## gamma-In2Se3
DD-r2SCANH with spin-orbit coupling results
difference between the lowest direct and fundamental band gaps (E_dir − E_g) in DD-r2SCANH: 0.00 eV